Calculations on the complex formed by N substituting for O and Ta substituting for Hf in HZO (Pc) (polar orthorhombic phase, Hf and Zr in alternate (001) planes, charge -1, spin 1/2, on the O site with 2 Hf and 2 Zr at a mean 2.19 Å, about C1 symmetry, nucleus: Ta with 1 N at 2.03 Å and 6 O at 2.06 to 2.35 Å, part of the defect and with the most spin) with PBEsol on HSE06 geometries (remark: transition-metal guests' couplings missed their lab check; the orbital term is left out, and may be large; the isotropic part lacks core polarization) yield an A_dip(¹⁸¹Ta) (A∥ = A_iso + 2A_dip) of -45.4 MHz.